Rb3K3Au2O2 in P-4m2, +2.4% uniaxial strain along [110] by GGA-PBE -> mean transverse strain -0.619 %